r²SCAN gives Al22PrO34 (P1, No. 1) (remark: 4f moments left out) a net magnetic moment μ of 0.00 μ_B/atom.

r²SCAN predicts that Al2Th2C3 (Pnnm, No. 58) has a volumetric mass density of 8.32 g/cm^3, a ΔE vs. competing phases of -42 meV per atom, a crystal binding energy relative to isolated atoms of 6.44 eV atom⁻¹ and a total DOS at the Fermi energy of 0.06 per eV per atom.

r²SCAN gives Co2FeDy2 (Immm, No. 71) an average vacancy-set energy of 1.70 eV.

r²SCAN predicts that Mg17YK (R3m, No. 160) has a calculated band gap of 0.00 eV.

r²SCAN predicts that Sc4Te4Se (C2/m, No. 12) has an incompressibility of 51 GPa.

r²SCAN predicts that Ga2Cr3VC2 (P3m1, No. 156) has a G-modulus of 120 GPa and an E of 288 GPa.

r²SCAN predicts that Sr2Ga3Ge (Fmmm) has a G-modulus of 44 GPa and an E of 103 GPa.

r²SCAN gives the (112) surface plane of MgLaSi2 (I4_1/amd, No. 141) a surface energy σ of 1.04 J/m^2.

r²SCAN gives the (010) surface plane of SnCu2Se2S (Cmc2_1, No. 36) a vacuum work function of 5.10 eV.

r²SCAN predicts that Au4CuMg3 (P4/mmm, No. 123) has an average vacancy-set energy of 0.79 eV.

r2SCAN+rVV10 predicts that rutile SnO2 (P42/mnm) has a volumetric mass density of 6.95 g/cm^3 and a crystal binding energy relative to isolated atoms of 5.01 eV atom⁻¹. In experiments on it, the density is 6.95 g/cm³ (298 K) and the cohesive energy is 330 kcal/mol (atomization energy per formula unit).

HSE predicts that BiCdS2Cl (Pnma) has a calculated minimum vertical gap between the valence and conduction bands of 2.82 eV and a calculated band gap in the presence of spin-orbit coupling of 2.26 eV.